Calculated properties

Q: What does r2SCAN+U give for Sr2GaCrO6 (#225) (element: O)?
A: The surface V_O formation energy is 1.66 eV.

Q: What does rev-vdW-DF2 give for Ca2HfP2Se (#164)?
A: The volume per atom is 22.1 Å^3/atom.

Task: estimate the DFT (r2SCAN) result for a (10-10)-oriented Y2Mg7 surface (#160).
Answer: surface energy σ 0.82 J/m²

Q: What does r2SCAN+rVV10 give for ZrO(OH)2 (#14)?
A: The energy gain upon hole self-trapping is 1.06 eV, the hole polaron level above the VBM is 2.68 eV and the STH level depth on oxygen is 2.68 eV.